Q: What does rev-vdW-DF2 give for MoNCl(ad) → MoCl(ad) + N(ad) on β-Mo2N(001) (Mo/N-terminated) (remark: the surface itself rearranges)?
A: The length of the breaking Mo-N bond in the transition state is 2.72 Å, the absolute value of the transition-state imaginary frequency, frozen slab is 93 cm^-1, the net Bader charge of the adsorbate at the transition state is -1.09 e and the E_ZPE(TS) − E_ZPE(IS) is -0.04 eV.

Task: estimate the r2SCAN+rVV10 on rescaled rev-vdW-DF2 geometries result for substitutional C at the Al site 2.1 Å below the Al/Ni-terminated NiAl(110) surface (C shifts off the site during geometry optimization) (remark: the same calculation in rev-vdW-DF2 missed its lab check on pure metals; metastable, as a structure with a displaced host atom lies lower).
Answer: substitutional defect formation energy (μ_C from gaseous CH4 minus 2 H2, μ_Al from bulk solid Al) 5.04 eV

Task: estimate the DD-RSH-CAM result for a Ta_{Ga} center in gallium(III) arsenide (GaAs) (remark: spin-orbit coupling matters here, and is left out; less sure for a partly filled d or f shell).
Answer: (+1/0) defect level above the top of the valence band 0.56 eV and (+1/0) defect level below the bottom of the conduction band 1.01 eV

Task: estimate the rev-vdW-DF2 result for 4-layer MoSe2 with AbA BcB CaC AcA stacking (stacking notation starts at the bottom, capitals mark anions) (remark: not checked against measurements).
Answer: VBM relative to the vacuum level above -5.266 eV and conduction band edge Ec relative to the vacuum level on the upper side -4.335 eV

Task: estimate the LDA on r2SCAN+rVV10 geometries result for an isolated slab with 6 metal-atom layers built from bulk ferroelectric Pca21 Hf0.5Zr0.5O2 in the (001) orientation (c is the polar axis, cation planes alternate between Hf and Zr, added ion pairs (H⁺ on the negative surface, OH⁻ on the positive), 1 per 1×2 cell of 53 Å²) (remark: not checked against measurements; includes the effect of the field from its faces' net charge; rough, as the bare film leaves this phase).
Answer: reaction energy relative to the bare film per pair of charges added to the surfaces, with uptake of H2O (negative if favorable) -1.813 eV

Task: estimate the CCSD(T)//ωB97X-D3(BJ) result for the gas-phase ion-pair formation e⁻ + ZnMe(NMe2) → ZnMe⁺ + NMe2⁻ + e⁻ (remark: not checked against measurements).
Answer: 0 K thermochemical limit for the reaction 9.92 eV

Q: What does LAK on r2SCAN geometries give for an O atom (neighbours Zn at 2.04 Å (which has 5 O), Zn at 2.08 Å (5 O), In at 2.13 Å (4 O), In at 2.18 Å (6 O); 2.88 Å from the defect) at an O vacancy (charge +1; the missing O was bonded to 3 In; nearest metals In at 2.1 Å, In at 2.3 Å, In at 3.0 Å, Zn at 3.4 Å and Zn at 3.4 Å) in amorphous phase of In-Ga-Zn-O with 3:1:2 cation stoichiometry (remark: not checked against measurements; a learned potential made the glass; it may ionize in a larger cell; this form is never the stable one in HSE06)?
A: The A_iso(¹⁷O) is -43.3 MHz, the ¹⁷O hyperfine tensor eigenvalue closest to zero is -35.3 MHz, the ¹⁷O hyperfine tensor eigenvalue of second-largest magnitude is -35.6 MHz and the ¹⁷O hyperfine coupling Azz (largest-magnitude principal value) is -58.8 MHz.

Q: What does r2SCAN ΔSCF give for a Ti_{B} center in zinc-blende boron nitride (charge +1, atom: N with 3 B at 1.55 Å and 1 Ti at 1.81 Å, 1.8 Å from the defect) (remark: such values missed their lab check)?
A: The N 1s core-level shift relative to the perfect crystal is 0.23 eV, the initial-state contribution to the N 1s core-level shift relative to the perfect crystal is 0.53 eV and the final-state contribution to the N 1s core-level shift relative to the perfect crystal is -0.30 eV.

Task: estimate the r2SCAN+rVV10 result for tetragonal (P42/nmc) ZrO2 with Lu on 6.25% of the cation sites and Ta on 6.25% of the cation sites (stress-free, one quasi-random Zr28Lu2Ta2O64 cell) (remark: not checked against measurements).
Answer: K_VRH 186 GPa and modulus of rigidity (Hill average) 67 GPa

Q: What does scalar-relativistic CCSD(T) give for the manganese–osmium neutral-atom pair in isolation (lowest-energy spin-unrestricted solution found) (remark: unlike r2SCAN's)?
A: The number of spin-up minus spin-down electrons with the atoms 2 Å apart is 7.

Q: What does harmonic transition-state theory on RPBE//rev-vdW-DF2 give for the surface reaction RhO(Me-amd)(ads) → RhO(ads) + Me-amd(ads) on Rh(111) (Me-amd: N,N'-dimethylacetamidinate)?
A: The log10 of the forward rate coefficient in s⁻¹ at 200 °C is 10.1, the log10 of the forward rate coefficient in s⁻¹ at 300 °C is 10.8, the log10 of the forward rate coefficient in s⁻¹ at 400 °C is 11.3 and the log₁₀(k_−1/s⁻¹), reverse step, per site with θ = 1 for each reacting adsorbate, T = 300 °C is 10.3.

Task: estimate the r2SCAN-D4//ωB97X-D3(BJ) result for the gas-phase dissociative ionization e⁻ + GeMe3(SiCl3) → GeMe3⁺ + SiCl3 + 2 e⁻ (remark: not checked against measurements).
Answer: 0 K thermochemical limit for the reaction 9.48 eV

Task: estimate the r2SCAN result for an O vacancy near the SiO2/4H-SiC(11-20) interface (at a depth of 4.0 Å in amorphous SiO2 from interface 2, 2-fold coordinated by Si) (remark: one site in one model; shallow levels aren't counted).
Answer: equilibrium defect charge at EF − EV = 0, referenced to the 4H-SiC valence band 2 e and stable charge state at the CBM of 4H-SiC 0.00 e

Task: estimate the RPBE result for a lone Pd ad-atom on Cu(100) (no chemical reaction with the support) (remark: the same calculation in r2SCAN+rVV10 missed its lab check).
Answer: Eb = E_slab + E_atom − E_slab+atom 2.87 eV

Q: What does r2SCAN+rVV10 give for the reaction Si-O + H2O → Si-OH + H-O of one molecule with one Si-O bond in borophosphosilicate glass with three B and two P to 14 Si (modelled as Si28B6P4O75) (at one 1.62 Å bond picked as typical, with the attacked Si bonded to 4 O, and the leaving O to 2 Si at an angle of 143° to the bond, at the transition state) (remark: the glass is a bond-switching model)?
A: The interatomic distance from the attacked Si center to the leaving-group O is 1.91 Å, the Si–O distance (attacked atom to the molecule's O) is 1.75 Å, the distance of the transferred hydrogen atom from the molecule's oxygen atom is 1.58 Å and the distance d(O–H) between the leaving and transferred atoms is 1.02 Å.

Task: estimate the a collision-limit estimate on r2SCAN-D4//PBE0-D3(BJ) result for the gas-phase reaction SiMe3Et → SiMe2Et + Me (remark: not checked against measurements).
Answer: log10 of the upper limit to the high-pressure-limit rate constant (s⁻¹) at 200 °C -20.3, log10 of the upper limit to the high-pressure-limit rate constant (s⁻¹) at 300 °C -13.5 and log10 of the upper limit to the high-pressure-limit rate constant (s⁻¹) at 400 °C -8.7

Q: What does r2SCAN give for S substituting for Si at the Σ5 (310)[001] symmetric tilt grain boundary in fluorite NiSi2 (one impurity atom per 0.92 nm²) (remark: not checked against measurements; the fracture surfaces are metastable; the cut leaves faces that lie above the crystal's plain ones)?
A: The change in ideal work of separation per segregant atom, Rice-Wang thermodynamic model, segregant at its most favourable site on either fracture surface (negative if embrittling) is -1.70 eV, the ΔW_sep (solute at its lowest-energy fracture-surface site) is -0.30 J m⁻² and the surface segregation energy from a substitutional site in bulk NiSi2, solute at its most stable site on either fracture surface (negative if bound) is -2.79 eV.

Task: estimate the HSE06 result for wurtzite GaN alloyed with B at 12.5% of the cation sites (zero stress, single Ga42B6N48 SQS, monodomain state) (remark: not checked against measurements).
Answer: piezoelectric constant e31 -0.30 C/m2, piezoelectric constant e15 -0.19 C/m2 and effective e31 of a clamped film -0.40 C/m2

Task: estimate the r2SCAN+rVV10 result for layered hexagonal (held flat) GaN with compensating vacancies on 4.17% of the cation sites and compensating vacancies on 4.17% of the N sites (stress-free, Ga46N46 cell) (remark: the same calculation in HSE06 missed its lab check).
Answer: calculated band gap Eg (counting any defect levels) 0.8 eV

Task: estimate the r2SCAN+rVV10 result for initially bare bixbyite In2O3(111), after replacing 6.8 O per nm² by 2 Cl each (1.78 nm² cell) (remark: a rebuilt layer, which a real surface needn't reach).
Answer: mean atoms-in-molecules (AIM) charge by Bader partitioning for added Cl with In coordination number 3 -0.62 e and ⟨d(Cl–In)⟩ for added Cl bonded to 3 In 2.700 Å

Q: What does HSE06 give for Li2AuTl (F-43m) (r2SCAN structure) (remark: the lattice has imaginary phonons at 295 K in one or more functionals)?
A: The ballistic conductance per unit area across the (001) plane is 0.719 ×10¹⁵ S/m², the ballistic conductance per unit area across the (110) plane is 0.706 ×10¹⁵ S/m² and the ballistic conductance per unit area across the (111) plane is 0.722 ×10¹⁵ S/m².

Task: estimate the PBEsol result for tetragonal (P42/nmc) ZrO2 with Be on 3.12% of the cation sites and compensating vacancies on 1.56% of the O sites (clamped to the polar phase's (001) plane at -2% biaxial strain, in its own lowest orientation, one quasi-random Zr31BeO63 cell) (remark: not checked against measurements).
Answer: ε∞ (mean) 5.50

Task: estimate the RPBE//r2SCAN+rVV10 result for the reaction SiHCl3(g) → SiHCl2* + Cl* (dissociative adsorption; SiHCl2 goes to the Ge atom and Cl to the Si atom) at two neighbouring rebonded atoms at a step's foot (bare Si and bare Ge) on H-covered Si(001)-(2×1) with rebonded SB step edges, apart from the reacting sites (surface cell area 4.73 nm²) (remark: r2SCAN+rVV10 missed its lab check on barriers).
Answer: surface reaction barrier from the adsorbed reactant, E_act 0.10 eV, apparent barrier referenced to separated reactants 0.37 eV, reverse activation energy 1.97 eV and overall reaction barrier, maximum energy rise from any state to a subsequent state 0.37 eV

Q: What does HSE06-D3(BJ)//r2SCAN+rVV10 give for the reaction O-[C6H11]* + Ru(EtCp)2 → O-Ru(EtCp)* + [C6H11]EtCp (Ru(EtCp)2 = bis(ethylcyclopentadienyl)ruthenium) at a full inhibitor layer of 3-hexyne (bound by hexyne + H* → C6H11*; 3.0 per nm²), less one molecule per cell, on hydroxylated m-ZrO2(-111) surface (4.5 bridging OH/nm²) (1.33 nm² surface unit cell) (remark: not checked against measurements; other bonds change too; the reference layer relaxed to a lower form; the separated products may be too high)?
A: The reaction energy including product desorption, relative to the separated reactants is 1.38 eV.

Q: What does rev-vdW-DF2 give for the reaction Al(hfac)I* → Al(hfac)* + I* on Al-terminated θ-CuAl2(001) (hfac: hexafluoroacetylacetonate) (remark: this method puts whole depositions too far uphill)?
A: The surface reaction energy ΔE, each adsorbate in its own cell is 0.62 eV.

Task: estimate the HSE06 ΔSCF on r2SCAN+rVV10 geometries result for a C atom (bonded to H and 2 C; one of 5 alike) of intact adsorbed aniline on hydroxylated m-HfO2(-111) slab with 2.3 singly coordinated and 2.3 bridge-bonded OH groups per nm² of surface (adsorbed at a surface density of 0.76 × 10¹⁴ per cm²) (remark: its lab check passed, but had no case like this).
Answer: carbon 1s ionisation energy referred to the adsorbate-free surface's vacuum level after calibration against a single measured line 289.94 eV

Q: What does harmonic transition-state theory on rev-vdW-DF2 give for the fragmentation of surface-bound SiH3SiH2SiH2 into SiH3SiH2 and SiH2 adsorbates on ZrSi2(021) (Si as the terminating layer, unit cell edges c < a < b) (remark: this method missed its lab check on barriers)?
A: The log10 of the forward rate coefficient in s⁻¹ at 200 °C is 7.4, the log10 of the forward rate coefficient in s⁻¹ at 300 °C is 8.4, the log10 of the forward rate coefficient in s⁻¹ at 400 °C is 9.1 and the log₁₀(k_−1/s⁻¹), reverse step, per site with θ = 1 for each reacting adsorbate, T = 300 °C is 3.4.

Q: What does r2SCAN give for an O atom (bonded to 2 In and 1 Ga; 3.04 Å from the defect) at interstitial H (charge +1; as a hydroxyl; nearest metals In at 2.7 Å, In at 2.7 Å, In at 2.7 Å, Ga at 3.0 Å and In at 3.3 Å) in amorphous In-Ga oxide (In:Ga = 1:1) (remark: such values missed their lab check; a learned potential made the glass)?
A: The ¹⁷O quadrupolar coupling constant C_Q is 5.86 MHz and the asymmetry ηQ of the quadrupole coupling tensor is 0.82.

Q: What does B2GP-PLYP-D3(BJ)//ωB97X-D3(BJ) give for the gas-phase dissociation GeCl2(NEtMe) → GeCl2 + NEtMe (remark: not checked against measurements)?
A: The 0 K bond dissociation energy is 1.29 eV.

Task: estimate the ωB97M-V//ωB97X-D3(BJ) result for the post-reaction complex of the abstraction PtF6 + H → PtF5 + HF in the gas phase (total electron spin 1/2) (remark: not checked against measurements; strong spin-orbit coupling is left out).
Answer: ΔH_298 with respect to the isolated reactants -486.0 kJ mol⁻¹

Q: What does ωB97M-V//PBE0-D3(BJ) give for the gas-phase reaction ZrBr3 → ZrBr2 + Br (remark: not checked against measurements; a ground state's spin is unsure)?
A: The 298 K enthalpy of reaction is 433.0 kJ mol⁻¹.

Q: What does HSE06 on r2SCAN geometries give for an O atom (bonded to 2 In and 2 Ga; 3.41 Å from the defect) at an O vacancy holding one H (charge +1; as H on metal; the missing O was bonded to 2 In and 1 Zn; nearest metals In at 1.9 Å, Zn at 2.3 Å, In at 2.6 Å, Ga at 2.9 Å and Ga at 3.3 Å) in amorphous In-Ga-Zn oxide (In:Ga:Zn = 3:2:1) (remark: such values missed their lab check; a learned potential made the glass; includes a lasting rearrangement of the glass)?
A: The ¹⁷O quadrupolar coupling constant C_Q is -3.14 MHz.